Computed values

Within hybrid DFT (HSE06), an O atom (bonded to 2 Si at 1.60 to 1.61 Å with an angle of 166°; 2.5 Å from the defect's centre; 0.4 Å into the amorphous SiO2 from the interface) at interstitial O (charge 0; 0.3 Å into the Si0.75Ge0.25 from the interface) in a stack of SiO2 on (110)-oriented Si0.75Ge0.25 strained to match the silicon lattice (remark: one small model of the interface) is found to have an IAO-derived net atomic charge q(O) in the ground state of -0.92 e.
Within hybrid DFT (HSE06), an O atom (bonded to 2 Si at 1.61 to 1.62 Å with an angle of 142°; 5.9 Å into the amorphous SiO2 from the interface) in a stack of orthorhombic HfO2(100)/amorphous SiO2 stack (remark: one small model of the interface) is found to have an IAO-derived net atomic charge q(O) in the ground state of -0.92 e.
Within hybrid DFT (HSE06), an O atom (bonded to 2 Si at 1.62 to 1.63 Å with an angle of 146°; 5.5 Å into the amorphous SiO2 from the interface) in a stack of Si(110)–SiO2 interface (remark: one small model of the interface) is found to have an IAO-derived net atomic charge q(O) in the ground state of -0.91 e.
An O atom (bonded to 2 Si at 1.64 to 1.66 Å with an angle of 140°; 5.8 Å from the defect's centre; 1.0 Å into the amorphous SiO2 from the Si/SiO2 interface at the channel's upper face) at interstitial H (charge +1; 0.9 Å into the Si from the Si/SiO2 interface at the channel's upper face) in a stack of HfO2/SiO2 on Si(001) was studied in hybrid DFT (HSE06) (remark: one small model of the interface), where its IAO-derived net atomic charge q(O) in the ground state equals -0.89 e.
An O atom (bonded to 3 Al at 1.76 to 2.01 Å; 1.3 Å into the amorphous Al2O3 from the interface) in a stack of orthorhombic Hf0.5Zr0.5O2(100)/amorphous Al2O3 stack was studied in hybrid DFT (HSE06) (remark: one small model of the interface; the alloy is an ordered stand-in), where its IAO-derived net atomic charge q(O) in the ground state equals -0.89 e.
Within hybrid DFT (HSE06), an O atom (bonded to 1 Ga at 1.78 Å and 2 Zn at 1.95 to 1.96 Å; 4.0 Å from the defect's centre; 1.3 Å into the amorphous InGaZnO4 from the interface) at an O vacancy with added N (charge +2; spin moment 1 μB; 2.6 Å into the amorphous InGaZnO4 from the interface) in a stack of amorphous Al2O3 on amorphous InGaZnO4 (remark: one small model of the interface; includes a wider rearrangement of the stack; atoms move off their sites) is found to have an IAO-derived net atomic charge q(O) in the ground state of -1.08 e.
An O atom (bonded to 1 C at 1.21 Å; bonded to the added C; 3.4 Å into the amorphous SiO2 from the interface at the C face (000-1) of 4H-SiC) at interstitial C (charge 0; 2.2 Å into the amorphous SiO2 from the interface at the C face (000-1) of 4H-SiC) in a stack of SiO2/4H-SiC (polar faces) was studied in hybrid DFT (HSE06) (remark: one small model of the interface; atoms move off their sites), where its IAO-derived net atomic charge q(O) in the ground state equals -0.36 e.
Within hybrid DFT (HSE06), an O atom (bonded to 2 Si at 1.60 to 1.64 Å with an angle of 140°; 3.5 Å from the defect's centre; 0.8 Å into the amorphous SiO2 from the Si/SiO2 interface at the channel's lower face) at a Si dangling bond (backed by three Si) (charge 0; spin moment 1 μB; 0.7 Å into the Si from the Si/SiO2 interface at the channel's lower face) in a stack of Hf0.5Zr0.5O2 on SiO2/Si(001) (remark: one small model of the interface) is found to have an IAO-derived net atomic charge q(O) in the ground state of -0.90 e.
An O atom (bonded to 1 Si at 1.56 Å and 1 Hf at 2.01 Å with an angle of 126°; 0.1 Å into the amorphous HfO2 from the SiO2/HfO2 interface nearest the channel's upper face) in a stack of HfO2/SiO2 on Si0.75Ge0.25(001) pseudomorphically strained to Si was studied in hybrid DFT (HSE06) (remark: one small model of the interface; the alloy is an ordered stand-in), where its IAO-derived net atomic charge q(O) in the ground state equals -0.86 e.